Computed values

hexagonal La2O3 (P-3m1), Ge on La's site next to interstitial H, charge +1, spin 1/2, about Cs symmetry
functional: r2SCAN on HSE06 geometries
remark: this charge is never the stable one
N↑ − N↓ summed over all Ge atoms: 0.34 electrons
N↑ − N↓ summed over all H atoms: 0.10 electrons
N↑ − N↓ summed over all La atoms: 0.06 electrons
N↑ − N↓ summed over all O atoms: 0.50 electrons